Simulation summary

Crystal; Symmetry; Functional; Result
Al2CuLaRh; P4/nmm; DFT (r2SCAN); "average net Bader charge per La atom 1.50 e; average net Bader charge per Rh atom -1.93 e; average net Bader charge per Cu atom -2.00 e; average net Bader charge per Al atom 1.21 e"
Ca5Mn5O24Sr3Ti3; P1; r²SCAN+U; "average net Bader charge per Sr atom 1.61 e; average net Bader charge per Ca atom 1.62 e; average net Bader charge per Mn atom 2.02 e; average net Bader charge per Ti atom 2.37 e; average net Bader charge per O atom -1.25 e"
CuFeRh2; P4/mmm; DFT (r2SCAN); "average net Bader charge per Fe atom 0.73 e; average net Bader charge per Rh atom -0.45 e; average net Bader charge per Cu atom 0.16 e"
YbRuIrSi2; I-4m2; DFT (r2SCAN); "average net Bader charge per Yb atom 1.55 e; average net Bader charge per Ru atom -0.95 e; average net Bader charge per Ir atom -1.84 e; average net Bader charge per Si atom 0.62 e"